Calculations on GdScO3 [Pnma] (+3% uniaxial strain along [100]) with SevenNet-l3i5 (machine-learned potential) yield a lowest optical phonon frequency at Γ (imaginary shown as negative) of 67.37 1/cm.